Simulation summary

compound  symmetry  functional  remark  ΔE_f [eV/atom]
ordered Ba0.5Sr0.5Te  P4/mmm, no. 123  rev-vdW-DF2  doubtful: it includes the strain energy of another functional's geometry  -1.79